Formula, Symmetry, System, Theory, Work function [eV]
(0 0 1) TiPSe surface, "Immm, #71", 12.0 Å film, r²SCAN, 5.29